crystal  space group  system  method  min. optical phonon freq. at Γ (imag. as negative) [cm⁻¹]
HgO2  Pa-3  -  MACE-MPA-0 (machine-learned potential)  38.01
ordered Mg0.5Cd0.5S0.5Te0.5  P3m1  +1% strain applied along the [0001] axis  optPBE-vdW  39.28